Calculated properties

transition-state theory on r2SCAN+rVV10 predicts that the reaction [C6H5S]* + MoO2Cl2 → Cl* + [C6H5S]MoO2Cl at a full inhibitor layer of benzenethiol (bound by PhSH + OH* → C6H5S* + H2O; 2.7 per nm²) on amorphous Al2O3 with 7.2 OH/nm² (1.11 nm² cell, gas at 10 Pa) (remark: not checked against measurements; from a constrained structure, not a true saddle; one patch of a glass that a learned potential made; the slab has a lower form; with estimated vibrations) has a log₁₀ of the net reaction rate per surface site (s⁻¹) at 250 °C, side reactions ignored of 4.2, a log₁₀ of the net reaction rate per surface site (s⁻¹) at 400 °C, side reactions ignored of 4.1 and a log₁₀ of the net reaction rate per surface site (s⁻¹) at 550 °C, side reactions ignored of 4.0. transition-state theory on rev-vdW-DF2//r2SCAN+rVV10 predicts that the reaction O-H* + Hf(NMe2)4 → O-Hf(NMe2)3* + HNMe2 (Hf(NMe2)4 = tetrakis(dimethylamido)hafnium) at a full inhibitor layer of butanoic acid (bound by nPrCOOH + OH* → C4H7O2* + H2O; 3.4 per nm²), less one molecule per cell, on amorphous SiO2 with 4.1 OH/nm² (1.45 nm² cell, gas at 10 Pa) (remark: not checked against measurements; from a constrained structure, not a true saddle; one patch of a glass that a learned potential made; the slab has a lower form; the true top may be higher; with estimated vibrations) has a log₁₀ of the net reaction rate per surface site (s⁻¹) at 150 °C, side reactions ignored of 0.3, a log₁₀ of the net reaction rate per surface site (s⁻¹) at 250 °C, side reactions ignored of -0.8 and a log₁₀ of the net reaction rate per surface site (s⁻¹) at 350 °C, side reactions ignored of -1.5. transition-state theory on rev-vdW-DF2//r2SCAN+rVV10 gives the reaction Ru(tmm)(CO)3 → Ru(tmm)(CO)2* + CO* (Ru(tmm)(CO)3 = tricarbonyl(trimethylenemethane)ruthenium) at a full inhibitor layer of benzaldehyde (bound by benzaldehyde → C7H5O* + ½ H2; 2.5 per nm²) on bare Ru(0001) surface (1.57 nm² cell, gas at 10 Pa) (remark: not checked against measurements; a spectator ligand has slipped on or left its metal; from a constrained structure, not a true saddle; other bonds change too; the inhibitors move aside, over an unknown barrier; the product can fall back, so it assumes a further step that takes 1 s; the top may be a constrained point on the way into the layer; with estimated vibrations) a log₁₀ of the net reaction rate per surface site (s⁻¹) at 150 °C, side reactions ignored of -25.1, a log₁₀ of the net reaction rate per surface site (s⁻¹) at 250 °C, side reactions ignored of -20.7 and a log₁₀ of the net reaction rate per surface site (s⁻¹) at 350 °C, side reactions ignored of -19.4. transition-state theory on optB88-vdW//r2SCAN+rVV10 predicts that the reaction Ru(tmm)(CO)3 → Ru(tmm)(CO)2* + CO* (Ru(tmm)(CO)3 = tricarbonyl(trimethylenemethane)ruthenium) at a full inhibitor layer of thiophene (bound by thiophene → C4H3S* + ½ H2; 3.9 per nm²) on clean TiN(100) surface (1.78 nm² cell, gas at 10 Pa) (remark: not checked against measurements; from a constrained structure, not a true saddle; its electronic state is in doubt; other bonds change too; the product can fall back, so it assumes a further step that takes 1 s; the top may be a constrained point on the way into the layer; with estimated vibrations) has a log₁₀ of the net reaction rate per surface site (s⁻¹) at 150 °C, side reactions ignored of -21.5, a log₁₀ of the net reaction rate per surface site (s⁻¹) at 250 °C, side reactions ignored of -20.0 and a log₁₀ of the net reaction rate per surface site (s⁻¹) at 350 °C, side reactions ignored of -19.0. transition-state theory on rev-vdW-DF2//r2SCAN+rVV10 gives the reaction NH2* + AcOH → OAc* + NH3 (AcOH = acetic acid) on amorphous Si3N4 surface with 4.3 NH2 nm⁻² and 4.3 NH nm⁻² (1.16 nm² cell, gas at 10 Pa) (remark: this method missed its lab check on sticking probabilities; an unconfirmed saddle; its edge-sharing tetrahedra may be unusually reactive; one patch of a glass that a learned potential made; the slab has a lower form; with estimated vibrations) a log₁₀ of the net reaction rate per surface site (s⁻¹) at 150 °C, side reactions ignored of -0.1, a log₁₀ of the net reaction rate per surface site (s⁻¹) at 250 °C, side reactions ignored of -0.2, a log₁₀ of the net reaction rate per surface site (s⁻¹) at 350 °C, side reactions ignored of -0.3 and a log₁₀ of the net reaction rate per surface site (s⁻¹) at 450 °C, side reactions ignored of -0.3. transition-state theory on optB88-vdW//r2SCAN+rVV10 predicts that the reaction Ru(dmbd)(CO)3 → Ru(CO)3* + dmbd* (Ru(dmbd)(CO)3 = tricarbonyl(2,3-dimethylbutadiene)ruthenium) at a full inhibitor layer of pyridine (bound by pyridine → C5H4N* + ½ H2; 4.7 per nm²) on bare Cu(111) surface (1.48 nm² cell, gas at 10 Pa) (remark: not checked against measurements; a surface atom is drawn up, over an unknown barrier; from a constrained structure, not a true saddle; the final products' energy is unknown; with estimated vibrations) has a log₁₀ of the net reaction rate per surface site (s⁻¹) at 150 °C, side reactions ignored of -37.0, a log₁₀ of the net reaction rate per surface site (s⁻¹) at 250 °C, side reactions ignored of -30.6 and a log₁₀ of the net reaction rate per surface site (s⁻¹) at 350 °C, side reactions ignored of -26.2. transition-state theory on r2SCAN+rVV10 gives the reaction MoO2Br2 → MoO2Br2* (between the inhibitors) at a full inhibitor layer of bis(dimethylamino)dimethylsilane (bound by SiMe2(NMe2)2 → SiC6H17N2* + ½ H2; 2.0 per nm²) on bare Mo(110) (1.54 nm² cell, gas at 10 Pa) (remark: not checked against measurements; from a constrained structure, not a true saddle; the adsorbed precursor is ionized, so this holds only at about one per cell; the inhibitors move aside, over an unknown barrier; the top may be a constrained point on the way into the layer; with estimated vibrations) a log₁₀ of the net reaction rate per surface site (s⁻¹) at 250 °C, side reactions ignored of 4.1, a log₁₀ of the net reaction rate per surface site (s⁻¹) at 400 °C, side reactions ignored of 4.1 and a log₁₀ of the net reaction rate per surface site (s⁻¹) at 550 °C, side reactions ignored of 4.0. transition-state theory on r2SCAN+rVV10 predicts that the reaction [C4H9O3P]H* + MoO2Cl2 → [C4H9O3P]MoOCl2(OH)* at a full inhibitor layer of butylphosphonic acid (bound by BuPO3H2 + OH* → PC4H10O3* + H2O; 3.3 per nm²), less one molecule per cell, on amorphous HfO2 with 6.7 OH/nm² (1.19 nm² cell, gas at 10 Pa) (remark: not checked against measurements; one patch of a glass that a learned potential made; the product can fall back, so it assumes a further step that takes 1 s; with estimated vibrations) has a log₁₀ of the net reaction rate per surface site (s⁻¹) at 250 °C, side reactions ignored of -5.6, a log₁₀ of the net reaction rate per surface site (s⁻¹) at 400 °C, side reactions ignored of -7.4 and a log₁₀ of the net reaction rate per surface site (s⁻¹) at 550 °C, side reactions ignored of -8.5. transition-state theory on optB88-vdW//r2SCAN+rVV10 gives the reaction Hf(NMe2)4 → Hf(NMe2)3* + NMe2* (Hf(NMe2)4 = tetrakis(dimethylamido)hafnium) at a full inhibitor layer of HCOOH (bound by HCOOH → CHO2* + ½ H2; 7.4 per nm²), less one molecule per cell, on bare W(110) surface (1.48 nm² cell, gas at 10 Pa) (remark: not checked against measurements; the inhibitors move aside, over an unknown barrier; the product can fall back, so it assumes a further step that takes 1 s; with estimated vibrations) a log₁₀ of the net reaction rate per surface site (s⁻¹) at 150 °C, side reactions ignored of -16.7, a log₁₀ of the net reaction rate per surface site (s⁻¹) at 250 °C, side reactions ignored of -17.2 and a log₁₀ of the net reaction rate per surface site (s⁻¹) at 350 °C, side reactions ignored of -17.6. transition-state theory on rev-vdW-DF2//r2SCAN+rVV10 predicts that the reaction SiMe2(NMe2)2 → SiMe2(NMe2)* + NMe2* (SiMe2(NMe2)2 = bis(dimethylamino)dimethylsilane) on amorphous Ta2O5 with 4.7 OH/nm² (1.27 nm² cell, gas at 10 Pa) (remark: this method missed its lab check on sticking probabilities; one patch of a glass that a learned potential made; the product can fall back, so it assumes a further step that takes 1 s; the slab has a lower form; with estimated vibrations) has a log₁₀ of the net reaction rate per surface site (s⁻¹) at 150 °C, side reactions ignored of -1.0, a log₁₀ of the net reaction rate per surface site (s⁻¹) at 250 °C, side reactions ignored of -3.4, a log₁₀ of the net reaction rate per surface site (s⁻¹) at 350 °C, side reactions ignored of -5.2 and a log₁₀ of the net reaction rate per surface site (s⁻¹) at 450 °C, side reactions ignored of -6.5. transition-state theory on ωB97M-V//r2SCAN+rVV10 gives the reaction N-H* + Ru(EtCp)(dmpd) → N-Ru(dmpd)* + EtCpH (Ru(EtCp)(dmpd) = (2,4-dimethylpentadienyl)(ethylcyclopentadienyl)ruthenium) on AlN(0001) with 75% of the surface Al atoms bearing NH2 and 25% bearing NH3 (1.00 nm² cell, gas at 10 Pa) (remark: r2SCAN+rVV10 missed its lab check on sticking probabilities; an upper limit; crowded by its periodic images; the polar slab has an unscreened field; with estimated vibrations) a log₁₀ of the net reaction rate per surface site (s⁻¹) at 150 °C, side reactions ignored of -34.4, a log₁₀ of the net reaction rate per surface site (s⁻¹) at 250 °C, side reactions ignored of -28.1, a log₁₀ of the net reaction rate per surface site (s⁻¹) at 350 °C, side reactions ignored of -23.7 and a log₁₀ of the net reaction rate per surface site (s⁻¹) at 450 °C, side reactions ignored of -20.6. transition-state theory on optB88-vdW//r2SCAN+rVV10 gives the reaction O-[C3H9Si]* + MoO2Cl2 → O-MoOCl2(O[C3H9Si])* at a full inhibitor layer of (dimethylamino)trimethylsilane (bound by SiMe3(NMe2) + H* → SiC3H9* + C2H7N; 2.7 per nm²), less one molecule per cell, on W native oxide, modeled as a-WO3 with 4.1 OH/nm² (1.46 nm² cell, gas at 10 Pa) (remark: not checked against measurements; one patch of a glass that a learned potential made; the product can fall back, so it assumes a further step that takes 1 s; with estimated vibrations) a log₁₀ of the net reaction rate per surface site (s⁻¹) at 250 °C, side reactions ignored of -8.9, a log₁₀ of the net reaction rate per surface site (s⁻¹) at 400 °C, side reactions ignored of -9.2 and a log₁₀ of the net reaction rate per surface site (s⁻¹) at 550 °C, side reactions ignored of -10.2. transition-state theory on optB88-vdW//r2SCAN+rVV10 gives the reaction [C5H5N]H* + Ru(EtCp)2 → [C5H5N]Ru(EtCp)* + EtCpH (Ru(EtCp)2 = bis(ethylcyclopentadienyl)ruthenium) at a full inhibitor layer of pyridine (bound by pyridine + H* → C5H6N*; 1.4 per nm²) on amorphous TiO2 with 4.1 OH/nm² (1.46 nm² cell, gas at 10 Pa) (remark: not checked against measurements; one patch of a glass that a learned potential made; the reference layer relaxed to a lower form; with estimated vibrations) a log₁₀ of the net reaction rate per surface site (s⁻¹) at 150 °C, side reactions ignored of -18.3, a log₁₀ of the net reaction rate per surface site (s⁻¹) at 250 °C, side reactions ignored of -15.1 and a log₁₀ of the net reaction rate per surface site (s⁻¹) at 350 °C, side reactions ignored of -12.9.